Compound & Case & Method & Remark & Result \\
\hline
bare Mo(110) & C atom (bonded to 3 H and N; one of 4 alike) of intact adsorbed Zr(NEtMe)4, coverage 0.65 per nm² & r2SCAN+rVV10 & - & shortest bond length C-H 1.09 Å; longest bond length C-H 1.11 Å; bond length C-N 1.47 Å; height above the adsorbate-free surface's top heavy atom 2.9 Å \\
pristine CoSi$_{2}$(111) terminated by a complete Si–Co–Si triple layer & C atom (bonded to 3 H and N; C-N 1.44 Å) of intact adsorbed Al(NMe2)3, adsorbate coverage of 0.91 per nm² & r2SCAN+rVV10 & - & shortest bond length C-H 1.09 Å; longest bond length C-H 1.10 Å; height above the adsorbate-free surface's top heavy atom 3.4 Å \\
clean, distorted cubic TaN(100) surface & C atom (bonded to 3 H and N; C-N 1.44 Å; one of 7 alike) of intact adsorbed Sn(NMe2)4, adsorbate coverage of 0.65 per nm² & r2SCAN+rVV10 & the thin slab distorts; the surface is metastable, as it has a lower form; at best metastable, as a reacted form is lower & shortest bond length C-H 1.09 Å; longest bond length C-H 1.12 Å; height above the adsorbate-free surface's top heavy atom 2.7 Å \\
bare zinc-blende ZnS(110) & C atom (bonded to 3 H and C; one of 2 alike) of intact adsorbed acetylacetone (enol), adsorbate coverage of 0.82 per nm² & r2SCAN+rVV10 & - & shortest bond length C-H 1.09 Å; longest bond length C-H 1.10 Å; bond length C-C 1.49 Å; height above the adsorbate-free surface's top heavy atom 3.2 Å \\
pristine tantalum (110) substrate & C atom (bonded to 3 H and N; one of 6 alike) of intact adsorbed HfCp(NMe2)3, adsorbate coverage of 0.81 per nm² & r2SCAN+rVV10 & partly dissociated, with a bond stretched by over 18% & shortest bond length C-H 1.09 Å; longest bond length C-H 1.10 Å; bond length C-N 1.47 Å; height above the adsorbate-free surface's top heavy atom 3.3 Å \\
TiN(111) with a complete NH monolayer at the would-be N positions & C atom (in C6H18N3Ti; bonded to 3 H and N; one of 2 alike) of the adsorbed product of the step N-Ti(NEtMe)3* + NH3 → N-Ti(NH2)(NEtMe)2* + HNEtMe (earlier: Ti(NEtMe)4 binds at N-H and loses NEtMe as HNEtMe), adsorbate coverage of 1.08 per nm² & r2SCAN+rVV10 & an idealized termination; the product may have lower forms & shortest bond length C-H 1.09 Å; longest bond length C-H 1.10 Å; bond length C-N 1.45 Å; height above the adsorbate-free surface's top heavy atom 2.8 Å \\
hydroxylated bixbyite In$_{2}$O$_{3}$(111) surface with 3.4 bridging OH groups per nm² & C atom (in C5H7O2; bonded to 3 H and C; one of 2 alike) of reacted acetylacetone (enol) (split into C5H7O2 (on In) and H (on O)), adsorbate coverage of 0.56 per nm² & r2SCAN+rVV10 & other products may be lower & shortest bond length C-H 1.09 Å; longest bond length C-H 1.10 Å; bond length C-C 1.50 Å; height above the adsorbate-free surface's top heavy atom 2.0 Å \\
bare Si(100) slab with p(2×2) dimer buckling & C atom (bonded to 3 H and C; one of 6 alike) of intact adsorbed SiH2(NHtBu)2, adsorbate coverage of 0.42 per nm² & r2SCAN+rVV10 & at best metastable, as a reacted form is lower & shortest bond length C-H 1.09 Å; longest bond length C-H 1.10 Å; bond length C-C 1.53 Å; height above the adsorbate-free surface's top heavy atom 2.2 Å \\
pristine cobalt (0001) substrate & C atom (bonded to 3 H and C) of intact adsorbed BuOH, adsorbate coverage of 1.19 per nm² & r2SCAN+rVV10 & - & shortest bond length C-H 1.09 Å; longest bond length C-H 1.10 Å; bond length C-C 1.52 Å; height above the adsorbate-free surface's top heavy atom 3.7 Å \\
clean (10$\bar{1}$0)-oriented GaN surface & C atom (in C2H5; bonded to 2 H and C, and to Ga of the surface; one of 2 alike) of reacted AlEt3 (split into C2H5Al (on Ga and N) and 2 × C2H5 (on Ga)), adsorbate coverage of 1.01 per nm² & r2SCAN+rVV10 & other products may be lower & shortest bond length C-H 1.09 Å; longest bond length C-H 1.10 Å; bond length C-C 1.53 Å; bond length C-Ga (to the surface) 1.99 Å; height above the adsorbate-free surface's top heavy atom 2.1 Å \\
AlN(0001) surface with three F atoms per four surface Al atoms & C atom (bonded to 2 H, C and Zn, and to Al of the surface; C-C 1.55 Å, C-Zn 1.98 Å, C-surface Al 2.27 Å) of intact adsorbed ZnEt2, adsorbate coverage of 1.00 per nm² & r2SCAN+rVV10 & the slab has an unscreened polarization field; at best metastable, as a reacted form is lower; a bond of the surface opens & shortest bond length C-H 1.10 Å; longest bond length C-H 1.11 Å; height above the adsorbate-free surface's top heavy atom 0.4 Å \\
clean m-ZrO$_{2}$($\bar{1}$11) & C atom (bonded to 3 H and N; C-N 1.46 Å; one of 7 alike) of intact adsorbed Ti(NMe2)4, adsorbate coverage of 0.75 per nm² & r2SCAN+rVV10 & - & shortest bond length C-H 1.09 Å; longest bond length C-H 1.10 Å; height above the adsorbate-free surface's top heavy atom 2.1 Å \\
bare Rh(111) & C atom (bonded to 3 H and C) of intact adsorbed HNEtMe, coverage 1.01 per nm² & r2SCAN+rVV10 & - & shortest bond length C-H 1.09 Å; longest bond length C-H 1.10 Å; bond length C-C 1.51 Å; height above the adsorbate-free surface's top heavy atom 3.2 Å \\
pristine NiSi(010) in the Pnma setting with b as the smallest lattice parameter & C atom (bonded to 3 H and N; C-N 1.45 Å; one of 8 alike) of intact adsorbed Ta(NMe2)5, adsorbate coverage of 0.44 per nm² & r2SCAN+rVV10 & the thin slab distorts; the surface is metastable, as it has a lower form; at best metastable, as a reacted form is lower & shortest bond length C-H 1.09 Å; longest bond length C-H 1.10 Å; height above the adsorbate-free surface's top heavy atom 5.8 Å \\
clean (110)-oriented GaAs surface & C atom (bonded to 2 H, C and Ga; C-C 1.53 Å, C-Ga 1.99 Å; one of 2 alike) of intact adsorbed GaEt3, adsorbate coverage of 0.74 per nm² & r2SCAN+rVV10 & at best metastable, as a reacted form is lower & shortest bond length C-H 1.09 Å; longest bond length C-H 1.10 Å; height above the adsorbate-free surface's top heavy atom 3.1 Å \\
bare (001) surface of C54-TiSi$_{2}$ & C atom (bonded to 3 H and N; C-N 1.45 Å; one of 4 alike) of intact adsorbed Sn(NMe2)4, adsorbate coverage of 0.64 per nm² & r2SCAN+rVV10 & the thin slab distorts; the surface is metastable, as it has a lower form; partly dissociated, with a bond stretched by over 18%; at best metastable, as a reacted form is lower & shortest bond length C-H 1.09 Å; longest bond length C-H 1.10 Å; height above the adsorbate-free surface's top heavy atom 5.0 Å \\